First-principles data

crystal	symmetry	functional	result
hexagonal Ru1 Te2 Zr6	P-62m	r2SCAN meta-GGA	electrons per atom (filled shells, Zr 4d) 3.2; band centre from the Fermi level (filled shells, Zr 4d) -1.92 eV; electrons per atom (filled shells, Ru 4d) 7.3; band centre from the Fermi level (filled shells, Ru 4d) -2.63 eV; electrons per atom (filled shells, Te 5s) 1.6; band centre from the Fermi level (filled shells, Te 5s) -13.17 eV
hexagonal Al3 Ba5 In2 Sn1	P-6m2	r2SCAN meta-GGA	electrons per atom (filled shells, Ba 5p) 6.0; band centre from the Fermi level (filled shells, Ba 5p) -14.11 eV; electrons per atom (filled shells, In 5s) 1.4; band centre from the Fermi level (filled shells, In 5s) -5.13 eV; electrons per atom (filled shells, In 5p) 2.8; band centre from the Fermi level (filled shells, In 5p) -1.71 eV
trigonal Br9 Cd2 Cs3 Ge1	P-3m1	r2SCAN+rVV10	electrons per atom (filled shells, Cs 5p) 6.0; band centre from the valence band top (filled shells, Cs 5p) -7.44 eV; electrons per atom (filled shells, Cd 4d) 10; band centre from the valence band top (filled shells, Cd 4d) -8.17 eV; electrons per atom (filled shells, Ge 4s) 1.9; band centre from the valence band top (filled shells, Ge 4s) -6.34 eV
CuSb2F8	C2/m	r2SCAN+U+rVV10	electrons per atom (filled shells, F 2p) 5.6; band centre from the valence band top (filled shells, F 2p) -3.68 eV